Simulation summary

[r²SCAN] NiSi2 (space group Fm-3m), Au diffusion via vacancies, on the Si sublattice, in a pair with one Si vacancy (remark: not checked against measurements): impurity–vacancy binding energy (positive if attractive) = -0.19 eV
[optB86b-vdW on r2SCAN geometries] TiSi (space group Pnma), Hf migration by the vacancy mechanism, on Ti's site, paired with a vacancy of Ti, axes b < c < a (remark: not checked against measurements): impurity–vacancy binding energy (positive if attractive) = 0.04 eV
[optB86b-vdW on r2SCAN geometries] Ta2AlC (space group P63/mmc), Bi diffusion via vacancies, on the Al sublattice, in a pair with one Al vacancy (remark: not checked against measurements; may not be converged with the cell's size): impurity–vacancy binding energy (positive if attractive) = 0.52 eV
[r²SCAN] PtAl2 (space group Fm-3m), Ir diffusion via vacancies, on the Al sublattice, in a pair with one Al vacancy (remark: not checked against measurements): impurity–vacancy binding energy (positive if attractive) = 1.08 eV
[optB86b-vdW on r2SCAN geometries] ScAl (space group Pm-3m), Cu migration by the vacancy mechanism, on Sc's site, paired with a vacancy of Sc (remark: not checked against measurements; may not be converged with the cell's size): impurity–vacancy binding energy (positive if attractive) = 0.14 eV
[RPBE on r2SCAN geometries] TiB2 (space group P6/mmm), vanadium diffusion via vacancies, on the Ti sublattice, in a pair with one Ti vacancy (remark: not checked against measurements; may not be converged with the cell's size): impurity–vacancy binding energy (positive if attractive) = 0.24 eV
[optB86b-vdW on r2SCAN geometries] RhAl (space group Pm-3m), Pt diffusion via vacancies, on the Rh sublattice, in a pair with one Rh vacancy (remark: not checked against measurements): impurity–vacancy binding energy (positive if attractive) = 0.28 eV
[RPBE on r2SCAN geometries] Ni2Si (space group Pnma), Ti migration by the vacancy mechanism, on Ni's site, paired with a vacancy of Ni, axes b < a < c (remark: not checked against measurements): impurity–vacancy binding energy (positive if attractive) = 0.22 eV